{"formula": "β-silicon nitride", "sg": "P6_3/m", "case": "P–Ti complex (PSi–TiSi), in the q = +1 charge state", "xc": "DFT (r2SCAN)", "remark": "such values missed their lab check", "N 1s binding energy shift relative to defect-free bulk in the initial-state approximation (single atom 1.0 Å from the defect centre) [eV]": 0.94, "N 1s binding energy shift from the defect-free crystal in the initial-state approximation, for one atom 2.2 Å from the defect centre (lower value of 2 site types at this distance) [eV]": 1.45, "initial-state chemical shift of the nitrogen 1s binding energy, referenced to the perfect lattice, for the atom with the higher value of 2 distinct kinds lying 2.2 Å from the centre of the defect [eV]": 1.53, "N 1s binding energy shift from the defect-free crystal in the initial-state approximation, for one atom 2.4 Å from the defect centre (lower value of 2 site types at this distance) [eV]": 0.34, "initial-state chemical shift of the nitrogen 1s binding energy, referenced to the perfect lattice, for the atom with the higher value of 2 distinct kinds lying 2.4 Å from the centre of the defect [eV]": 0.48, "Si 2p binding energy shift relative to defect-free bulk in the initial-state approximation (single atom 2.7 Å from the defect centre) [eV]": 0.70}